Relaxed structures from a DFT study of V on Pt's site at the 1/2⟨110⟩ 60° dislocation in Pt (Fm-3m)

They can include metastable forms and reference structures, such as a clean host or a free molecule. Learned potentials proposed many of the starting structures, and made any amorphous part.

The defect in the dipole's cell (Pt629V), relaxed in PBEsol with the first 432 atoms held:
630
Lattice="42.2779 0 -0.6929 1.1936 27.1104 0.6847 0 0 8.3149" pbc="T T T"
Pt 24.826 0.915 -0.37
Pt 29.762 0.766 -0.285
Pt 19.886 1.14 -0.294
Pt 26.504 3.087 -0.287
Pt 14.929 1.365 -0.198
Pt 28.166 5.28 -0.194
Pt 23.306 5.441 -0.23
Pt 25.012 7.633 -0.173
Pt 31.406 2.979 -0.138
Pt 41.211 3.319 -0.053
Pt 34.724 0.798 -0.013
Pt 39.685 1.034 0.012
Pt 36.293 3.096 -0.031
Pt 23.578 12.271 -0.046
Pt 20.491 14.74 0.061
Pt 22.11 16.962 0.119
Pt 6.497 8.136 0.16
Pt 23.827 19.183 0.162
Pt 19.104 19.406 0.208
Pt 25.807 21.382 0.175
Pt 20.867 21.591 0.25
Pt 27.601 23.53 0.167
Pt 29.29 25.69 0.233
Pt 3.283 10.302 0.276
Pt 22.611 23.738 0.27
Pt 24.325 25.874 0.278
Pt 1.832 7.935 0.397
Pt 19.376 26.111 0.375
Pt 3.902 3.552 0.641
Pt 0.425 5.613 0.55
Pt 34.325 25.638 0.584
Pt 2.385 1.282 0.67
Pt 5.384 5.79 0.67
Pt 7.409 1.505 0.841
Pt 42.799 23.824 0.782
Pt 39.347 25.862 0.753
Pt 27.291 0.828 1.023
Pt 22.359 1.022 1.047
Pt 17.409 1.259 1.143
Pt 24.053 3.176 1.091
Pt 12.444 1.446 1.191
Pt 28.954 3.017 1.151
Pt 19.124 3.394 1.151
Pt 9.064 3.68 1.159
Pt 25.738 5.352 1.16
Pt 20.866 5.542 1.173
Pt 15.929 5.752 1.247
Pt 22.625 7.728 1.214
Pt 32.248 0.738 1.261
Pt 33.849 3.011 1.324
Pt 14.135 3.605 1.255
Pt 10.762 5.854 1.346
Pt 17.899 7.949 1.26
Pt 13.284 8.148 1.343
Pt 24.306 9.941 1.27
Pt 19.616 10.17 1.302
Pt 37.2 0.908 1.405
Pt 42.171 1.156 1.377
Pt 38.747 3.204 1.353
Pt 8.763 8.133 1.436
Pt 14.958 10.408 1.369
Pt 21.236 12.392 1.36
Pt 16.558 12.638 1.411
Pt 22.828 14.614 1.423
Pt 2.049 26.11 1.411
Pt 7.009 26.345 1.436
Pt 10.299 10.499 1.458
Pt 11.866 12.784 1.473
Pt 18.149 14.861 1.467
Pt 13.451 15.044 1.499
Pt 8.742 15.061 1.545
Pt 19.773 17.083 1.526
Pt 15.062 17.283 1.539
Pt 10.327 17.362 1.539
Pt 7.154 19.589 1.536
Pt 3.893 21.74 1.505
Pt 8.726 21.892 1.52
Pt 5.439 24.047 1.453
Pt 5.625 10.413 1.583
Pt 7.17 12.741 1.56
Pt 4.032 14.919 1.631
Pt 5.595 17.263 1.58
Pt 21.477 19.298 1.577
Pt 2.381 19.417 1.591
Pt 16.719 19.502 1.596
Pt 11.931 19.631 1.558
Pt 23.322 21.483 1.603
Pt 13.566 21.857 1.617
Pt 25.098 23.625 1.606
Pt 10.327 24.161 1.561
Pt 26.805 25.769 1.621
Pt 4.186 8.041 1.68
Pt 18.426 21.693 1.653
Pt 20.14 23.853 1.695
Pt 15.229 24.049 1.711
Pt 31.791 25.648 1.723
Pt 21.849 25.993 1.715
Pt 11.971 26.372 1.709
Pt 16.908 26.219 1.792
Pt 2.878 5.714 1.933
Pt 1.406 3.435 2.005
Pt 4.893 1.414 2.082
Pt 36.84 25.73 2.113
Pt 41.839 25.987 2.124
Pt 6.46 3.672 2.175
Pt 24.826 0.915 2.402
Pt 29.762 0.766 2.487
Pt 19.886 1.14 2.478
Pt 9.943 1.492 2.474
Pt 26.504 3.087 2.484
Pt 21.594 3.28 2.498
Pt 23.306 5.441 2.541
Pt 14.929 1.365 2.573
Pt 31.406 2.979 2.634
Pt 16.637 3.508 2.587
Pt 28.166 5.28 2.577
Pt 18.411 5.65 2.59
Pt 8.079 5.824 2.644
Pt 25.012 7.633 2.599
Pt 20.252 7.835 2.617
Pt 36.293 3.096 2.741
Pt 41.211 3.319 2.719
Pt 11.615 3.668 2.662
Pt 13.394 5.828 2.683
Pt 15.576 8.061 2.684
Pt 21.955 10.049 2.667
Pt 17.285 10.295 2.717
Pt 23.578 12.271 2.726
Pt 34.724 0.798 2.759
Pt 39.685 1.034 2.783
Pt 11.017 8.177 2.773
Pt 12.629 10.482 2.798
Pt 18.898 12.518 2.77
Pt 14.214 12.732 2.826
Pt 20.491 14.74 2.833
Pt 2.986 23.939 2.84
Pt 4.534 26.236 2.789
Pt 6.497 8.136 2.932
Pt 7.97 10.47 2.898
Pt 9.519 12.784 2.899
Pt 15.803 14.967 2.87
Pt 11.096 15.078 2.904
Pt 22.11 16.962 2.891
Pt 17.423 17.193 2.923
Pt 7.96 17.331 2.938
Pt 12.695 17.344 2.923
Pt 23.827 19.183 2.934
Pt 4.767 19.512 2.939
Pt 9.541 19.634 2.925
Pt 25.807 21.382 2.947
Pt 1.466 21.637 2.916
Pt 6.312 21.83 2.886
Pt 11.142 21.902 2.95
Pt 27.601 23.53 2.939
Pt 7.883 24.131 2.87
Pt 9.486 26.403 2.935
Pt 3.283 10.302 3.048
Pt 4.817 12.664 3.001
Pt 6.387 15.004 2.968
Pt 3.231 17.173 3.01
Pt 19.104 19.406 2.98
Pt 14.325 19.58 2.967
Pt 20.867 21.591 3.021
Pt 15.994 21.783 3.035
Pt 22.611 23.738 3.042
Pt 12.779 24.121 3.044
Pt 29.29 25.69 3.004
Pt 24.325 25.874 3.05
Pt 17.681 23.958 3.103
Pt 19.376 26.111 3.147
Pt 1.832 7.935 3.169
Pt 14.443 26.308 3.173
Pt 0.425 5.613 3.322
Pt 2.385 1.282 3.441
Pt 3.902 3.552 3.412
Pt 5.385 5.79 3.442
Pt 34.325 25.638 3.356
Pt 39.347 25.862 3.524
Pt 7.409 1.505 3.613
Pt 42.799 23.824 3.553
Pt 27.291 0.828 3.794
Pt 22.359 1.022 3.818
Pt 17.409 1.259 3.915
Pt 28.954 3.017 3.923
Pt 24.053 3.176 3.863
Pt 19.124 3.394 3.923
Pt 9.064 3.68 3.931
Pt 25.738 5.352 3.931
Pt 20.866 5.543 3.944
Pt 32.248 0.738 4.032
Pt 12.444 1.446 3.963
Pt 14.135 3.605 4.027
Pt 15.929 5.752 4.018
Pt 22.625 7.728 3.986
Pt 17.9 7.949 4.032
Pt 24.306 9.941 4.042
Pt 42.171 1.156 4.149
Pt 33.849 3.011 4.096
Pt 38.747 3.204 4.125
Pt 10.763 5.854 4.118
Pt 13.284 8.148 4.114
Pt 19.616 10.17 4.074
Pt 14.958 10.408 4.14
Pt 21.236 12.392 4.132
Pt 37.2 0.908 4.177
Pt 8.763 8.133 4.208
Pt 10.299 10.499 4.23
Pt 16.558 12.638 4.183
Pt 11.866 12.784 4.245
Pt 22.828 14.614 4.195
Pt 18.149 14.861 4.239
Pt 5.439 24.047 4.225
Pt 2.049 26.11 4.182
Pt 7.009 26.345 4.208
Pt 7.17 12.741 4.331
Pt 13.451 15.044 4.271
Pt 8.742 15.061 4.316
Pt 19.773 17.083 4.298
Pt 15.062 17.283 4.311
Pt 10.327 17.362 4.311
Pt 21.477 19.298 4.349
Pt 7.153 19.589 4.308
Pt 11.931 19.631 4.33
Pt 3.893 21.74 4.277
Pt 8.726 21.892 4.292
Pt 10.327 24.161 4.332
Pt 5.625 10.413 4.355
Pt 4.032 14.919 4.403
Pt 5.595 17.263 4.352
Pt 2.381 19.417 4.362
Pt 16.719 19.502 4.367
Pt 23.322 21.483 4.375
Pt 18.426 21.693 4.425
Pt 13.566 21.857 4.389
Pt 25.097 23.625 4.377
Pt 26.805 25.769 4.392
Pt 4.186 8.041 4.452
Pt 20.14 23.853 4.467
Pt 15.229 24.049 4.482
Pt 31.791 25.648 4.495
Pt 21.849 25.992 4.487
Pt 11.971 26.372 4.48
Pt 16.908 26.219 4.564
Pt 2.878 5.714 4.705
Pt 1.406 3.435 4.777
Pt 4.894 1.414 4.854
Pt 6.46 3.672 4.947
Pt 36.84 25.729 4.884
Pt 41.839 25.987 4.895
Pt 24.826 0.915 5.174
Pt 19.886 1.14 5.25
Pt 9.943 1.492 5.246
Pt 29.762 0.766 5.259
Pt 14.929 1.365 5.345
Pt 26.504 3.087 5.256
Pt 21.594 3.28 5.27
Pt 28.166 5.28 5.349
Pt 23.306 5.441 5.313
Pt 31.406 2.979 5.406
Pt 16.638 3.508 5.359
Pt 11.615 3.668 5.433
Pt 18.412 5.65 5.362
Pt 8.079 5.824 5.416
Pt 25.012 7.633 5.37
Pt 20.252 7.835 5.389
Pt 21.955 10.049 5.439
Pt 34.724 0.798 5.53
Pt 36.293 3.096 5.513
Pt 41.211 3.319 5.491
Pt 13.394 5.828 5.455
Pt 15.576 8.061 5.456
Pt 11.017 8.177 5.545
Pt 17.285 10.295 5.489
Pt 23.578 12.271 5.498
Pt 18.898 12.518 5.542
Pt 39.685 1.034 5.555
Pt 12.629 10.482 5.569
Pt 14.214 12.732 5.597
Pt 20.491 14.74 5.604
Pt 15.803 14.967 5.641
Pt 2.986 23.939 5.612
Pt 7.883 24.131 5.642
Pt 4.534 26.236 5.56
Pt 6.497 8.136 5.703
Pt 7.97 10.47 5.67
Pt 9.519 12.784 5.67
Pt 6.387 15.004 5.739
Pt 11.096 15.078 5.675
Pt 22.11 16.962 5.663
Pt 17.423 17.193 5.695
Pt 7.96 17.331 5.71
Pt 12.695 17.344 5.695
Pt 23.827 19.183 5.705
Pt 4.767 19.512 5.711
Pt 9.541 19.634 5.697
Pt 14.325 19.58 5.739
Pt 25.806 21.382 5.718
Pt 1.465 21.637 5.688
Pt 6.312 21.83 5.658
Pt 11.142 21.902 5.722
Pt 27.6 23.529 5.711
Pt 9.486 26.403 5.706
Pt 3.283 10.302 5.819
Pt 4.817 12.664 5.772
Pt 3.231 17.173 5.782
Pt 19.104 19.406 5.751
Pt 20.867 21.591 5.793
Pt 15.994 21.783 5.807
Pt 22.61 23.738 5.813
Pt 12.779 24.121 5.815
Pt 29.29 25.69 5.776
Pt 24.325 25.874 5.822
Pt 1.832 7.935 5.94
Pt 17.68 23.958 5.875
Pt 19.376 26.111 5.919
Pt 14.443 26.308 5.944
Pt 0.425 5.613 6.093
Pt 34.325 25.638 6.127
Pt 2.385 1.282 6.213
Pt 3.902 3.552 6.184
Pt 5.385 5.79 6.213
Pt 42.799 23.824 6.325
Pt 39.347 25.862 6.296
Pt 7.409 1.505 6.384
Pt 27.291 0.828 6.566
Pt 22.359 1.022 6.59
Pt 24.053 3.176 6.634
Pt 17.409 1.259 6.687
Pt 12.444 1.446 6.735
Pt 28.954 3.017 6.695
Pt 19.124 3.394 6.695
Pt 9.064 3.68 6.702
Pt 25.738 5.352 6.703
Pt 20.866 5.543 6.716
Pt 32.248 0.738 6.804
Pt 14.135 3.605 6.798
Pt 15.929 5.752 6.79
Pt 22.625 7.728 6.758
Pt 17.9 7.949 6.803
Pt 24.306 9.941 6.814
Pt 19.616 10.17 6.846
Pt 37.2 0.908 6.948
Pt 42.171 1.156 6.921
Pt 33.849 3.011 6.867
Pt 38.747 3.204 6.897
Pt 10.762 5.854 6.889
Pt 13.284 8.148 6.886
Pt 14.958 10.408 6.912
Pt 21.236 12.392 6.904
Pt 8.763 8.133 6.98
Pt 10.299 10.499 7.002
Pt 16.558 12.638 6.954
Pt 11.866 12.784 7.017
Pt 22.828 14.614 6.966
Pt 18.149 14.861 7.011
Pt 13.451 15.044 7.042
Pt 3.893 21.74 7.048
Pt 5.439 24.047 6.996
Pt 2.049 26.11 6.954
Pt 7.009 26.345 6.979
Pt 5.625 10.413 7.126
Pt 7.17 12.741 7.103
Pt 8.742 15.061 7.088
Pt 19.773 17.083 7.07
Pt 5.595 17.263 7.123
Pt 15.062 17.283 7.083
Pt 10.327 17.362 7.083
Pt 21.477 19.298 7.12
Pt 2.381 19.417 7.134
Pt 16.719 19.502 7.139
Pt 7.153 19.589 7.08
Pt 11.931 19.631 7.101
Pt 23.322 21.483 7.147
Pt 8.726 21.892 7.063
Pt 25.097 23.625 7.149
Pt 10.327 24.161 7.104
Pt 4.186 8.041 7.224
Pt 4.032 14.919 7.174
Pt 18.426 21.693 7.196
Pt 13.566 21.857 7.16
Pt 20.14 23.853 7.239
Pt 26.805 25.769 7.164
Pt 15.229 24.049 7.254
Pt 31.791 25.648 7.266
Pt 21.849 25.992 7.259
Pt 16.908 26.219 7.336
Pt 11.971 26.372 7.252
Pt 1.406 3.435 7.549
Pt 2.878 5.714 7.477
Pt 4.893 1.414 7.625
Pt 6.46 3.672 7.718
Pt 36.84 25.729 7.656
Pt 41.839 25.987 7.667
Pt 9.943 1.492 8.018
Pt 21.594 3.28 8.042
Pt 16.637 3.508 8.131
Pt 18.411 5.65 8.134
Pt 11.615 3.668 8.205
Pt 8.079 5.824 8.187
Pt 13.393 5.828 8.227
Pt 20.252 7.835 8.16
Pt 15.576 8.061 8.227
Pt 21.955 10.049 8.211
Pt 11.017 8.177 8.317
Pt 17.285 10.295 8.261
Pt 12.629 10.482 8.341
Pt 18.898 12.518 8.314
Pt 4.533 26.236 8.332
Pt 7.97 10.47 8.442
Pt 14.214 12.732 8.369
Pt 9.519 12.784 8.442
Pt 15.803 14.967 8.413
Pt 11.096 15.078 8.447
Pt 6.312 21.83 8.429
Pt 2.986 23.939 8.384
Pt 7.883 24.131 8.414
Pt 4.817 12.664 8.544
Pt 6.387 15.004 8.511
Pt 17.423 17.193 8.467
Pt 7.96 17.331 8.482
Pt 12.695 17.344 8.467
Pt 4.767 19.512 8.483
Pt 9.541 19.634 8.468
Pt 14.325 19.58 8.511
Pt 1.465 21.637 8.46
Pt 11.142 21.902 8.493
Pt 9.485 26.403 8.478
Pt 3.231 17.173 8.554
Pt 15.994 21.783 8.578
Pt 17.68 23.958 8.647
Pt 12.779 24.121 8.587
Pt 14.443 26.308 8.716
Pt 40.858 10.074 -0.262
Pt 42.398 12.443 -0.334
Pt 39.242 14.577 -0.256
Pt 39.347 7.725 -0.169
Pt 36.134 9.906 -0.159
Pt 37.707 12.217 -0.208
Pt 33.007 5.256 -0.098
Pt 37.836 5.405 -0.083
Pt 29.798 7.505 -0.135
Pt 34.577 7.572 -0.115
Pt 31.407 9.788 -0.117
Pt 26.671 9.855 -0.117
Pt 28.287 12.098 -0.077
Pt 33.015 12.138 -0.124
Pt 29.876 14.36 -0.055
V 34.549 14.413 -0.135
Pt 25.17 14.495 0.01
Pt 31.422 16.647 -0.043
Pt 32.963 18.981 -0.024
Pt 26.769 16.725 0.05
Pt 28.441 18.986 0.076
Pt 30.988 21.284 0.073
Pt 32.677 23.46 0.272
Pt 36.343 21.342 0.759
Pt 37.827 23.589 0.783
Pt 41.307 21.53 0.871
Pt 39.894 19.205 1.022
Pt 40.051 12.329 1.121
Pt 41.602 14.701 1.06
Pt 38.429 16.832 1.142
Pt 30.592 5.238 1.245
Pt 27.405 7.558 1.228
Pt 41.732 7.83 1.163
Pt 38.498 9.969 1.187
Pt 35.334 12.195 1.205
Pt 36.861 14.47 1.172
Pt 35.418 5.318 1.306
Pt 40.266 5.506 1.277
Pt 32.193 7.517 1.267
Pt 36.961 7.638 1.253
Pt 29.04 9.797 1.27
Pt 33.774 9.841 1.251
Pt 30.645 12.072 1.287
Pt 25.928 12.168 1.323
Pt 32.251 14.359 1.261
Pt 33.773 16.623 1.263
Pt 35.23 18.984 1.252
Pt 27.517 14.404 1.366
Pt 29.098 16.654 1.394
Pt 30.707 18.962 1.417
Pt 24.441 16.838 1.474
Pt 26.15 19.072 1.507
Pt 28.348 21.309 1.507
Pt 30.123 23.47 1.532
Pt 33.655 21.308 1.565
Pt 0.935 10.184 1.743
Pt 2.468 12.557 1.679
Pt 0.865 17.069 1.683
Pt 35.273 23.468 2.022
Pt 40.325 23.708 2.187
Pt 42.272 19.313 2.337
Pt 38.854 21.427 2.259
Pt 42.399 12.442 2.437
Pt 40.786 16.955 2.447
Pt 40.858 10.074 2.511
Pt 39.255 14.585 2.518
Pt 37.541 19.102 2.506
Pt 29.802 7.51 2.636
Pt 39.348 7.725 2.603
Pt 36.134 9.887 2.616
Pt 37.688 12.232 2.563
Pt 34.561 14.401 2.585
Pt 36.105 16.732 2.613
Pt 33.007 5.254 2.673
Pt 37.838 5.4 2.687
Pt 34.579 7.562 2.655
Pt 31.405 9.782 2.654
Pt 26.669 9.854 2.654
Pt 28.28 12.097 2.694
Pt 32.986 12.082 2.652
Pt 29.864 14.355 2.719
Pt 31.439 16.63 2.723
Pt 25.166 14.496 2.78
Pt 26.768 16.727 2.822
Pt 28.439 18.988 2.848
Pt 32.959 18.997 2.751
Pt 30.981 21.285 2.846
Pt 32.675 23.46 3.043
Pt 1.681 14.816 3.073
Pt 36.353 21.351 3.53
Pt 41.306 21.529 3.643
Pt 37.833 23.591 3.553
Pt 41.621 14.703 3.832
Pt 39.896 19.206 3.794
Pt 41.732 7.829 3.934
Pt 40.046 12.331 3.889
Pt 38.446 16.84 3.915
Pt 30.591 5.238 4.016
Pt 40.265 5.506 4.049
Pt 32.192 7.51 4.04
Pt 27.406 7.557 3.999
Pt 36.966 7.619 4.026
Pt 29.035 9.795 4.043
Pt 33.773 9.814 4.026
Pt 38.494 9.971 3.956
Pt 35.334 12.156 4.001
Pt 36.893 14.484 3.971
Pt 35.224 19.009 4.026
Pt 35.417 5.312 4.079
Pt 30.63 12.064 4.061
Pt 25.925 12.165 4.096
Pt 27.5 14.405 4.138
Pt 32.223 14.352 4.058
Pt 33.766 16.66 4.058
Pt 29.102 16.651 4.162
Pt 24.441 16.837 4.246
Pt 30.703 18.958 4.186
Pt 26.149 19.072 4.279
Pt 28.348 21.309 4.28
Pt 33.672 21.324 4.337
Pt 30.122 23.47 4.305
Pt 0.936 10.184 4.515
Pt 2.468 12.558 4.45
Pt 0.868 17.072 4.455
Pt 35.283 23.474 4.796
Pt 38.852 21.426 5.033
Pt 40.325 23.707 4.96
Pt 42.271 19.312 5.11
Pt 42.398 12.442 5.209
Pt 40.788 16.954 5.221
Pt 40.858 10.073 5.279
Pt 37.687 12.233 5.341
Pt 39.256 14.584 5.283
Pt 37.54 19.099 5.278
Pt 33.006 5.254 5.447
Pt 29.801 7.51 5.409
Pt 34.579 7.562 5.429
Pt 39.348 7.724 5.375
Pt 31.405 9.782 5.427
Pt 26.669 9.854 5.427
Pt 36.135 9.888 5.383
Pt 32.985 12.083 5.415
Pt 36.105 16.731 5.374
Pt 37.838 5.401 5.462
Pt 28.281 12.097 5.467
Pt 29.866 14.356 5.485
Pt 34.55 14.408 5.453
Pt 31.439 16.634 5.503
Pt 32.955 19.009 5.518
Pt 25.167 14.496 5.556
Pt 26.769 16.726 5.594
Pt 28.44 18.987 5.618
Pt 30.988 21.286 5.615
Pt 1.681 14.815 5.849
Pt 32.678 23.459 5.816
Pt 36.343 21.337 6.306
Pt 37.828 23.588 6.326
Pt 41.306 21.529 6.414
Pt 41.603 14.7 6.605
Pt 39.893 19.203 6.566
Pt 41.733 7.829 6.706
Pt 38.498 9.969 6.724
Pt 40.05 12.329 6.657
Pt 38.431 16.83 6.691
Pt 30.592 5.238 6.788
Pt 40.266 5.506 6.821
Pt 32.192 7.516 6.813
Pt 27.405 7.558 6.77
Pt 36.961 7.639 6.798
Pt 29.04 9.797 6.815
Pt 33.774 9.839 6.801
Pt 30.646 12.073 6.835
Pt 35.329 12.198 6.797
Pt 36.865 14.473 6.767
Pt 33.77 16.621 6.848
Pt 35.227 18.974 6.797
Pt 35.418 5.319 6.851
Pt 25.929 12.168 6.868
Pt 27.518 14.404 6.91
Pt 32.253 14.364 6.858
Pt 29.099 16.655 6.931
Pt 24.441 16.838 7.018
Pt 30.706 18.965 6.957
Pt 26.15 19.072 7.051
Pt 28.349 21.308 7.052
Pt 33.659 21.305 7.109
Pt 30.123 23.47 7.077
Pt 2.468 12.557 7.222
Pt 0.866 17.069 7.228
Pt 0.935 10.184 7.286
Pt 35.275 23.467 7.567
Pt 40.326 23.709 7.731
Pt 38.857 21.434 7.803
Pt 42.271 19.312 7.881
Pt 40.781 16.953 7.992
Pt 37.542 19.1 8.05
Pt 36.08 16.676 8.152
Pt 1.677 14.815 8.619
